Calculations on GaAlSe3 [Cmc21, orthorhombic] with rVV10 (remark: without LO-TO splitting) yield a highest-frequency Γ mode without LO–TO splitting of 312 cm^-1.

When HfZr2 (phase not stated) is measured, the band gap is 0 eV (a metal, no gap). With HSE06, we obtain for HfZr2 [P6/mmm] a calculated energy band gap of 0.00 eV.

With PBEsol, we obtain for Fe substituting for Cu (next to 10 Cu and 2 In) in Cu7In [Fm-3m] (1 in 28) (remark: doubtful) a net spin magnetic moment per cell of 2.529 μ_B.

With HSE06, we obtain for KBaHgSb [F-43m, cubic] a mean atomic volume of 36.4 Å^3/atom.

With PBEsol, we obtain for the Re_Ge defect in Cu2GeTe3 [Cm, monoclinic] (substituted fraction x = 1/5) an electronic density of states near the Fermi level (within about 0.4 eV) of 0.266 states/eV per atom.

With r²SCAN+rVV10, we obtain for CrAsS4 [C2/m, monoclinic] a shear modulus (VRH average) of 21.13 GPa, a Hill-averaged Young's modulus of 52.20 GPa, a maximum local spin moment of 2.821 μ_B and a Poisson's ratio (Voigt–Reuss–Hill average) of 0.235.

With PBEsol, we obtain for LaInO (100) [P4/nmm, tetragonal] (film thickness 4.0 Å) a surface formation energy of 0.78 J/m².

Calculations on Fe2HfSi2 (010) [Pbcm, orthorhombic] (film thickness 10.4 Å) with PBEsol (remark: doubtful) yield a nearest-neighbor distance averaged over all atoms of 2.349 Å, a geometric slab thickness excluding atomic radii of 9.833 Å and a min. internuclear distance of 2.207 Å.